Simulation summary

- tetragonal YNbO4, Y-on-Nb antisite defect, defect formation energy minimized over growth conditions: r²SCAN with HSE06 band edges E_form (EF at midgap) 0.27 eV
- Sr7Zr(BO3)6 (R-3), Nb on Zr's site, in the growth that favours it most: r²SCAN with HSE06 band edges E_form (EF at midgap) -0.08 eV
- Hf3TiO8 (P-1), Hf-site Al, Wyckoff 2i, x = 0.22, y = 0.29, z = 0.48, growth conditions giving the defect its lowest formation energy: r²SCAN with HSE06 band edges E_form (EF at midgap) 1.14 eV
- 2H-MoS2 (P63/mmc), interstitial K, in the growth that favours it most: r²SCAN+rVV10 with HSE06 band edges E_form (EF at midgap) 2.48 eV